[MS-PBEl] In2Te (P-3m1), iodine-on-tellurium substitution (ITe), sublattice concentration 1/9 (remark: doubtful): density of states within about 0.4 eV of the Fermi level = 0.289 states/eV per atom